Simulation summary

## vacant As site near the interface of Al2O3 with As-terminated In0.5Ga0.5As(001), 6.8 Å deep in In0.5Ga0.5As, measured from interface 1 (upper As-terminated (001) face of In0.5Ga0.5As against Al2O3), 2 Ga + 2 In neighbours
TASK results
remark: one site in one model; the same calculation in HSE06 missed its lab check
transition level above valence band of In0.5Ga0.5As (+1/-1): 0.66 eV